Computed values

Li4Sr4As3P (Pm) was studied in evGW@r2SCAN, where its calculated energy band gap equals 2.08 eV.
Within MS-PBEl, neutral antisite Ge on the Sb sublattice (Ge_Sb) in Au2GeSb (#166) (28-atom supercell, referenced to the pure elements) (remark: doubtful: it includes the strain energy of another functional's geometry) is found to have an E_form of 0.44 eV.
Within hybrid DFT (HSE06), the (110) surface of Tl5Br4I (I4/mmm) (10.0 Å film) is found to have a calculated energy band gap of 3.04 eV.
A (11-20) slab of SrMgGa4 (#187) (slab thickness = 4.4 Å) was studied in DFT (r2SCAN), where its average nearest-neighbor distance ⟨dNN⟩ equals 2.740 Å, its separation of the film's two opposite outermost atomic planes equals 2.332 Å and its shortest interatomic distance equals 2.537 Å.
Within DFT-PBEsol, Fe6Pd3PtNi4 (#1) is found to have a magnetization M of 1.45 μB/atom.
PbVAsO6 (P312) was studied in hybrid DFT (HSE06), where its E_f equals -1.66 eV per atom.
RbNaHgF6 (#149) was studied in hybrid DFT (HSE06) (remark: doubtful: the average over energy may be far from the value at the Fermi level itself, and can even change the other way), where its density of states within about 0.4 eV of the Fermi energy equals 0.617 states/eV per atom.
lithium hexafluorotitanate (Li2TiF6) (#162) was studied in DFT-PBEsol, where its shear modulus (VRH average) equals 39.23 GPa, its Young's modulus (Voigt–Reuss–Hill average) equals 97.01 GPa, its C11 equals 104.0 GPa and its C12 equals 30.47 GPa.
Within DFT (r2SCAN), a (11-20) slab of MnNiF6 (#148) (slab thickness = 9.9 Å) (remark: doubtful: the gap is so narrow that the bands may be crossed or inverted) is found to have a calculated energy band gap of 0.10 eV.
The (100) surface of KCuFCl2 (I4/mcm) (13.9 Å film) was studied in DFT (r2SCAN), where its calculated energy band gap equals 0.00 eV.
Within DFT-PBEsol, a (010) slab of Sc5As4Se (#71) (slab thickness = 8.1 Å) is found to have a density of states within about 0.2 eV of the Fermi energy of 0.260 states/eV per atom.
Within HISS, a substitutional In impurity at the Ti site (In_Ti) (site 1 of 2) in HfTi2SiC4 (#156) (on 1 of 8 sublattice sites) is found to have a calculated HOMO-LUMO gap of 1.012 eV, a M_tot per cell of 1 Bohr magnetons and a maximum site-projected spin moment of 0.455 Bohr magnetons.
Within DFT (r2SCAN), SrRhCoSi2 (#119) is found to have a unit-cell parameter a of 4.022 Å and a unit cell dimension c of 10.68 Å.
Within SOGGA, Ca4N2ClI (#166) (remark: doubtful: it includes the strain energy of another functional's geometry) is found to have an E_f of -1.45 eV per atom.
A (001) slab of AuO (#15) (slab thickness = 10.2 Å) was studied in DFT (LDA), where its density of states within about 0.2 eV of the Fermi energy equals 0.736 states/eV per atom.
Bi substituting for Sn in a sheet of SnTeS4 (1 in 12) was studied in HISS, where its VBM depth below vacuum equals 6.59 eV.
A substitutional Co impurity at the Fe site (Co_Fe) in ScFeGe (#129) (on 1 of 8 sublattice sites) was studied in PBEsol+DMFT, where its largest persistent d-electron local moment in the paramagnet equals 1.211 Bohr magnetons and its largest unscreened (instantaneous) d-shell local moment equals 2.051 Bohr magnetons.
The (100) surface of VCoNi2Si5 (Imm2) (3.8 Å film) was studied in DFT-PBEsol, where its work function equals 4.65 eV.
Ta2Pd18In3Ga (#139) was studied in hybrid DFT (HSE06), where its calculated energy band gap equals 0.00 eV.
Within hybrid DFT (HSE06), Sc4AlN3 (#194) is found to have a C33 of 300.4 GPa, a C44 of 105.9 GPa and an isotropic Poisson ratio (VRH) of 0.194.
Within DFT (LDA), CaTlTeI (#160) is found to have a lowest optical-branch frequency at the BZ center (negative for an imaginary mode) of 53.32 cm^-1.
Within hybrid DFT (HSE06), a substitutional Mo impurity at the Nb site (Mo_Nb) in NbCu2 (#191) (on 1 of 12 sublattice sites) (remark: doubtful: it includes the strain energy of another functional's geometry) is found to have a substitutional energy of 1.18 eV.
Within EV93, a substitutional Sn impurity at the Ni site (Sn_Ni) in ilmenite-type nickel titanate (12.5% Sn-doped) (remark: not the ground state) is found to have a M_tot per cell of 11.99 Bohr magnetons and a maximum site-projected spin moment of 1.474 Bohr magnetons.
A substitutional Ni impurity at the Pd site (Ni_Pd) (10-fold site) in a sheet of Pd5SnSe2 (on 1 of 20 sublattice sites) was studied in DFT (r2SCAN), where its work function equals 5.01 eV.